Sc2TiO5(001) slab [#63], d_slab = 5.0 Å / HSE06 / ionization energy: 5.89 eV
Rb2AgCoCl6 [#225], S at the Cl position, 1 of 24 replaced / r2SCAN (remark: doubtful: the run may have ended in a false, metastable or unconverged electronic or spin state) / substitution energy: 1.99 eV